DFT results

HSE06 run on BaSr(CN2)2 (P4/nbm) finished: calculated VBM–CBM gap = 3.98 eV
r²SCAN+U run on triclinic Sn₈W₈O₃₃ (P1, No. 1) finished: formation energy per atom = -1.94 eV/atom
r2SCAN run on hexagonal Er₂Rh₉B₆ (P6/mmm, No. 191) finished: formation energy per atom = -0.71 eV/atom
r2SCAN run on T2-MgAl₂C₂, (0001) surface finished: ionization potential = 4.01 eV
r2SCAN run on orthorhombic HfIr (Cmcm, No. 63) finished: crystallographic density D_x = 17.40 g/cm3, energy above the convex hull of competing phases = 58 meV per atom, atomization energy per atom = 7.78 eV/atom, density of states at the Fermi level = 0.50 per eV per atom
GW (G0W0 from r²SCAN) run on cubic Rb₂AlBO₄ (F4̄3m, No. 216) finished: calculated VBM–CBM gap = 7.81 eV
HSE06 run on SiC (Pbam) finished: calculated E_g^dir = 3.73 eV [experiment: SiC (3C, F-43m): smallest direct gap 6.0 eV (298 K)]
RPBE run on MnFeCo2Ni2GaGe (P-4m2), (112) surface, slab: large finished: C adsorption energy (RPBE) = 1.56 eV, O adsorption energy (RPBE) = -0.25 eV, difference in energy of adsorption (C minus O) at the GGA-RPBE level = 1.81 eV
r2SCAN run on HfZr3O8 (P-42m), (112) surface finished: surface energy = 1.30 J m⁻²
HSE06 run on monoclinic BeZnSi₂As₄ (Pc, No. 7) finished: total magnetic moment per atom = 0.00 μB per atom
r²SCAN+U+rVV10 run on monoclinic SrV₂F₁₂ (C2/c, No. 15), spin-unpolarized finished: cell volume per atom = 13.1 Å³ per atom
r2SCAN run on tetragonal Nb₄CoGa (P4/nbm, No. 125) finished: formation energy per atom = -0.18 eV/atom
r2SCAN run on orthorhombic HfWSi (Pnma, No. 62) finished: total magnetic moment per atom = 0.00 μB per atom
r²SCAN+rVV10 run on tetragonal Pb₂Bi₂Cu₂O₄TeSe (P4mm, No. 99) finished: exfoliation energy = 26.1 meV Å⁻², monolayer ionization potential = 2.44 eV, net magnetic moment per unit area of a freestanding monolayer = 0 μB per nm², calculated ΔE (lowest direct gap − fundamental gap, free-standing 1L) = 0.38 eV, calculated band gap shift of the free-standing single layer relative to the bulk = 0.17 eV
r2SCAN run on triclinic Sr₇Bi₂Sn₂₃O₃₂ (P1, No. 1), (010) surface (remark: may be polar) finished: surface energy = 0.37 J m⁻²
r2SCAN run on ThGeSe (I4/mmm) finished: crystallographic density D_x = 8.76 g/cm3, atomization energy per atom = 5.57 eV/atom, density of states at the Fermi level = 0.164 per eV per atom [experiment: ThGeSe (phase not stated): density 8.91 g/cm³ (tetragonal, calculated from lattice parameters)]
r2SCAN run on orthorhombic Pd₄Ag₃Hg (Cmcm, No. 63) finished: total magnetic moment per atom = 0.00 μB per atom
the study of a defect (r²SCAN, against HSE06's band edges) run on monoclinic La₄TiO₄Se₄ (C2/m, No. 12), interstitial H finished: defect formation energy E_f (E_F at midgap, most favorable chemical potentials) = 0.72 eV
OFR2 run on Ni7IrAs7TeSe8 (P1) finished: crystallographic density D_x = 7.75 g/cm3, density of states at the Fermi level = 0.56 per eV per atom
HSE06 run on hexagonal BaGeSi₃O₉ (P6̄c2, No. 188) finished: calculated E_g^dir = 6.22 eV
r2SCAN run on cubic KNa₂BiTe₃ (P2₁3, No. 198), (111) surface (remark: may be polar) finished: surface energy = 0.29 J m⁻²
r2SCAN run on monoclinic Ti₂V₂O₉ (C2/m, No. 12) finished: bulk modulus B_0 = 53 GPa
G0W0 from HSE06, with spin-orbit coupling where it matters, at 300 K run on triclinic Cu₅InSi₂Se₈ (P1, No. 1), start: HSE06, carriers: electrons finished: electron DOS effective mass (G0W0) = 0.15 m_e
r2SCAN run on monoclinic YbNb₈C₆As₄ (P2/m, No. 10) finished: bulk modulus B_0 = 143 GPa